Crystal & Symmetry & Theory & Hole effective mass mh* harmonically averaged over directions [m₀] \\
\hline
rhombohedral Li4BaSb2 & R-3m & DFT-r2SCAN & 0.362 \\